Calculated properties

| crystal | system | functional | remark | electron affinity [eV] |
|---|---|---|---|---|
| W2SSe3 | 2D slab, uniaxial strain of +3% in the sheet plane, transverse to the shortest primitive vector, no Poisson relaxation | SCAN | doubtful | 3.87 |
| germanium telluride | 2D slab | PBE+SOC | - | 3.39 |
| ZrTe2O8 | sheet, on the lattice of ZrMo2O8 | GGA-PBEsol | - | 6.38 |
| WMoSe4 | 2D slab, in the WMoS4 lattice | GGA-PBEsol | - | 3.75 |
| Cd2SSe | 2D slab | GGA-PBE | - | 4.39 |
| GeSb2SeTe3 | 2D slab, uniaxial strain of +2% parallel to the shortest primitive vector | GGA-PBEsol | doubtful | 5.39 |
| CdZnF4 | 2D slab | PBEsol+D3(BJ) | - | 4.65 |
| ZrSSe | 2D slab | DFT-LDA | doubtful | 5.37 |
| Sn2SO | sheet, -1% biaxial strain in its plane | HSE06@PBE | doubtful | 3.41 |
| W2S3Se | sheet, +4% uniaxial strain along a shortest lattice vector, other dimensions held | GGA-PBE | doubtful | 3.94 |
| Ga2SeS | sheet | revTPSS | doubtful | 3.80 |
| Ga4SeS3 | 2D slab, uniaxially strained in-plane by +1.6%, normal to a shortest lattice vector | DFT-LDA | doubtful | 4.12 |